DFT results

Within LDA, neutral Zr on the Bi site in Zr6GaBi2 [P-62m] (relative to the pure elements, supercell of 27 atoms) (remark: doubtful: it includes the strain energy of another functional's geometry) is found to have a defect formation enthalpy ΔHf of 3.01 eV.
Within r²SCAN+D4, a neutral Zn-site vacancy (site 3 of 3) in KNaZn3O4 [Cm] (relative to the pure elements, supercell of 27 atoms) is found to have a defect formation enthalpy ΔHf of 5.29 eV.
Within r²SCAN, a neutral P interstitial defect in tantalum diarsenide [C2/m] (As-rich limit, 36-atom supercell) is found to have a defect formation enthalpy ΔHf of 4.60 eV.
Within r²SCAN, a neutral Te-site vacancy (next to 1 In, 2 La and 3 Sr) in Sr2LaInTe4 [P2/m] (relative to the pure elements, supercell of 32 atoms) is found to have a defect formation enthalpy ΔHf of 4.35 eV.
A neutral Ge vacancy (next to 3 Ge and 1 Si) in SnGe5Si2 [Pmm2] (32-atom cell, from the pure elements) was studied in PBEsol, where its defect formation enthalpy ΔHf equals 2.67 eV.
A neutral Zr-site vacancy in ZrTi2Al5 [C2/m] (relative to the pure elements, supercell of 32 atoms) was studied in mBEEF (remark: doubtful: it includes the strain energy of another functional's geometry), where its defect formation enthalpy ΔHf equals 2.97 eV.
A neutral Zn vacancy (site 2 of 2) in CaAu6Zn6 [C2/m] (26-atom cell, from the pure elements) was studied in r²SCAN, where its defect formation enthalpy ΔHf equals 0.78 eV.
A neutral In-site vacancy (next to 2 N) in In4NAs3 [Amm2] (relative to the pure elements, supercell of 32 atoms) was studied in HSE06 (remark: doubtful: it includes the strain energy of another functional's geometry), where its defect formation enthalpy ΔHf equals 3.04 eV.
A neutral Cl-site vacancy in KVCl6 [F-43m] (relative to the pure elements, supercell of 32 atoms) was studied in r²SCAN+rVV10, where its defect formation enthalpy ΔHf equals 0.53 eV.
A neutral Ti vacancy (next to 9 Ti and 5 Zn) in Ti3RhZn2 [P4mm] (24-atom cell, from the pure elements) was studied in BEEF-vdW, where its defect formation enthalpy ΔHf equals 2.49 eV.
A neutral Fe vacancy in Fe2GaAl [Fm-3m] (32-atom cell, from the pure elements) was studied in PET-OMat-S (machine-learned potential), where its defect formation enthalpy ΔHf equals 0.36 eV.
Neutral In on the Al site in In2GaAlP4 [Pc] (relative to the pure elements, supercell of 32 atoms) was studied in r²SCAN+D3(BJ)-ATM, where its defect formation enthalpy ΔHf equals 0.64 eV.